Simulation summary

DFT (PBEsol) run on monoclinic K3NaZn2Se4 in Cm finished: bulk modulus K = 25 GPa
optB88-vdW run on cubic VGe in P213 finished: N(E) within ~0.2 eV of E_F = 0.594 states/eV per atom
r2SCAN+D3(BJ) run on trigonal HfPt3S8 in P-3m1 finished: a-axis lattice constant = 3.566 angstrom, cell parameter along the c axis = 21.23 angstrom, volumetric mass density = 7.245 g/cc, avg. NN distance r_NN = 2.424 angstrom, shortest center-to-vertex distance in the Pt coordination polyhedron = 2.388 angstrom, longest Pt bond length in the first coordination shell = 2.394 angstrom
DFT (PBEsol) run on L12 trinickel silicide, under uniaxial strain of +1% in the [110] direction (remark: without LO-TO splitting) finished: highest-frequency Γ mode without LO–TO splitting = 336 cm-1